First-principles data

Within ωB97M-V/SMD//B3LYP-D4, the wet chemical oxidation of the Si-Ge bond in SiGe (cluster model SiH₂(GeH₃)-GeH₃) by aqueous H₂O₂ (microsolvated with 1 extra H2O, 1 mol·L⁻¹ etchant, oxidation in a single step) (remark: this method missed its lab check; the change with temperature is unreliable; ωB97M-V's barriers for Ge and SiGe are far above those from measured etch rates) is found to have a Gibbs energy barrier at 80 °C (largest rise from the reactants or any minimum reached first) of 148.8 kJ/mol and a log10 of the Eyring rate per bond in s⁻¹ (80 °C, 1 mol/L of etchant) of -9.1.
Within DFT (r2SCAN), the phosphorus–carbon complex (P_{Si}–C_{Si}) in 4H-SiC (space group P6₃mc) (Si_k–Si_k site pair, M(q = 0) = 1 μ_B, M(q = -1) = 0 μ_B) (remark: one charge is never the lowest (negative U); such energies were too low in their lab check) is found to have a vertical photoionization energy (electron release from charge -1) of 0.82 eV and a vertical emission energy if radiative (hole capture at charge -1) of 1.78 eV.